Simulation summary

At the r2SCAN meta-GGA level, Ba6O18Te2Ti3 in Cm, No. 8 shows a V/N of 13.8 A^3/atom.